| crystal | system | functional | remark | result |
|---|---|---|---|---|
| adsorbate-free (111) surface of CoSi2 with Si/Co/Si as its top three atomic layers | C atom (bonded to 3 F, and to Si of the surface) of intact adsorbed CF3, θ = 0.91 nm⁻² | r²SCAN+rVV10 | at best metastable, as a reacted form is lower | interatomic distance between bonded C and F atoms 1.35 Å; C–Si bond length to the surface 1.96 Å; Δz above the uppermost heavy atom of the adsorbate-free surface 1.9 Å |
| Ir(111) with a quarter monolayer of O adsorbed at fcc hollows in a (2×2) pattern | C atom (bonded to 2 F, and to Ir of the surface) of intact adsorbed CF2, θ = 0.98 nm⁻² | r²SCAN+rVV10 | at best metastable, as a reacted form is lower | interatomic distance between bonded C and F atoms 1.31 Å; C–Ir bond length to the surface 1.87 Å; Δz above the uppermost heavy atom of the adsorbate-free surface 0.9 Å |